First-principles data

At the LDA level, CdI2-type SiS2 (P-3m1) ([0001], [1-100] shear strain component = +4.5%) shows a strain energy of 1.158 meV/atom and a shear stress component of 0.417 GPa.

According to PBEsol, rhombohedral RhNaF6 (R-3) ((0001) in-plane biaxial strain of +1%) (remark: doubtful: the cell may not be fully relaxed) has a strain energy of -0.225 meV/atom.

According to rigid-ion Morse (force field), rhombohedral TiZrMg2O6 (R3) ((11-20) in-plane biaxial strain of +1.2%) has a strain energy of 3.322 meV/atom and a mean in-plane stress (negative in compression) of 3.949 GPa.

At the PET-OMAD-S (machine-learned potential) level, orthorhombic Bi3Pd8Sr4Sb (Fmm2) ((010) in-plane biaxial strain of +1.5%) shows a strain energy of 3.219 meV/atom and a mean in-plane stress (negative in compression) of 1.433 GPa.

According to PET-OMat-S (machine-learned potential), Hf4AuGeC2 (P-6m2) (-1.5% biaxial strain in the (0001) plane) has a strain energy of 6.152 meV/atom and a mean in-plane stress (negative in compression) of -4.118 GPa.

According to r2SCAN, trigonal Cd2SeTe (P3m1) ([0001], [11-20] shear strain component = +4.5%) has a strain energy of 2.405 meV/atom and a shear stress component of 0.535 GPa.

According to r2SCAN, tetragonal MnWCaP2 (I-4m2) (-2% uniaxial strain parallel to [100]) (remark: doubtful) has a strain energy of 1.078 meV/atom and a uniaxial stress σ (positive in tension) of -0.718 GPa.

According to PBEsol, cubic Pd7Fe (Fm-3m) ((110) in-plane biaxial strain of +0.75%) has a strain energy of 1.540 meV/atom and a mean in-plane stress (negative in compression) of 2.344 GPa.

According to PET-OMat-S (machine-learned potential), monoclinic PdCo4Fe3 (Pm) ((001) in-plane biaxial strain of +1.5%) has a strain energy of 2.000 meV/atom and a mean in-plane stress (negative in compression) of 1.784 GPa.

At the PET-OMat-S (machine-learned potential) level, Sr2PtAl (R3m) (-1.2% biaxial strain in the (0001) plane) shows a strain energy of 5.352 meV/atom and a mean in-plane stress (negative in compression) of -1.129 GPa.

At the r2SCAN level, orthorhombic NbLi3S2Se2 (Cmm2) ((100) in-plane biaxial strain of -1.6%) shows a strain energy of 1.329 meV/atom and a mean in-plane stress (negative in compression) of -0.345 GPa.

According to EAM (force field), trigonal Ag3NiCo2 (P3m1) ((0001) in-plane biaxial strain of +1%) has a strain energy of 2.062 meV/atom and a mean in-plane stress (negative in compression) of 2.256 GPa.